Simulation summary

crystal	symmetry	system	method	volume [Å³ per atom]
Co2Ni5Al7	P2/m	-1.2% biaxial strain in the (010) plane	LDA	11.2
Pb2SbTaO6	Pmm2	-	rev-vdW-DF2	16.3